Calculated properties

We ran r2SCAN on LiAgFeNbO5 (C2) and found that its bulk modulus is 110 GPa.
When CaSmCoRuSi2 (P4/nmm) is calculated with r2SCAN, the bulk modulus is 83 GPa.
When Sc2IrPt4AlB2 (P4/mbm) is calculated with r2SCAN, the bulk modulus is 220 GPa.
We ran r2SCAN on Hf2TaC2N (P-3m1) and found that its bulk modulus is 283 GPa.
We ran r2SCAN on ZrTi3CrMn3Fe4 (R3m) and found that its bulk modulus is 112 GPa.
We ran r2SCAN on Cd2Ti4N3 (P-3m1) and found that its bulk modulus is 155 GPa.
We ran r2SCAN on Ba2Fe3IrAs4 (P4/nmm) and found that its bulk modulus is 61 GPa.
When La2Sn2Te (Amm2) is calculated with r2SCAN, the bulk modulus is 49 GPa.
When Pd3Si (P42/n) is calculated with r2SCAN, the bulk modulus is 186 GPa.
When CaCrSb (P-62m) is calculated with r2SCAN+rVV10, the bulk modulus is 57 GPa.
We ran r2SCAN on Zr3Ti3Cr6Ge5Si (P-62m) and found that its bulk modulus is 125 GPa.
When Al4Mo6O15 (P1) is calculated with r2SCAN+U, the bulk modulus is 166 GPa.
We ran r2SCAN+U on In3WO6 (P-1) and found that its bulk modulus is 182 GPa.
When MnTiO3 (R3c) is calculated with r2SCAN, the bulk modulus is 173 GPa. In the lab, it shows a bulk modulus of 158 GPa (LiNbO3 structure (MnTiO3-II), single crystal, isothermal, K' assumed 4, diamond anvil cell XRD).
We ran r2SCAN on CoPd3S (R-3c) and found that its bulk modulus is 146 GPa.
We ran r2SCAN on Mg3MoN4 (P21/m) and found that its bulk modulus is 106 GPa.
When Bi2IrO6 (R3) is calculated with r2SCAN, the bulk modulus is 62 GPa.
When NiPd2Se (Cmcm) is calculated with r2SCAN, the bulk modulus is 127 GPa.
We ran r2SCAN+U on RuVF6 (P-1) and found that its bulk modulus is 40 GPa.
When Fr4HgSb2 (R-3m) is calculated with r2SCAN+rVV10, the bulk modulus is 12 GPa.
When BeAlB (F-43m) is calculated with r2SCAN, the bulk modulus is 146 GPa.
We ran r2SCAN on ThVN3 (Pm-3m) and found that its bulk modulus is 267 GPa.
When LiCrB2O5(OH) (Cc) is calculated with r2SCAN+U, the bulk modulus is 128 GPa.
We ran r2SCAN+U on MgHgNi2O4 (P-3m1) and found that its bulk modulus is 159 GPa.